With SCAN+rVV10, we obtain for BaPdIrSi2 (I-4m2) a density of electronic states g(E) within roughly 0.2 eV on either side of the Fermi level of 0.518 states/eV per atom.
With DFT-LDA, we obtain for D019 Ti3Sn (P63/mmc) (uniaxial strain ∥ [0001]: +1.5%, transverse dimensions constant) (remark: doubtful: the average over energy may be far from the value at the Fermi level itself, and can even change the other way) a density of electronic states g(E) within roughly 0.2 eV on either side of the Fermi level of 1.164 states/eV per atom.
Calculations on Fe7InN2 (P4/mmm) with DFT-LDA yield a density of electronic states g(E) within roughly 0.2 eV on either side of the Fermi level of 0.988 states/eV per atom, a spin polarization ratio near the Fermi energy of -39.79 % and a maximum site-projected spin moment of 2.767 μB.
Calculations on YRu3AlSn (P-6m2) with HSEsol (remark: doubtful) yield a density of electronic states g(E) within roughly 0.2 eV on either side of the Fermi level of 0.606 states/eV per atom.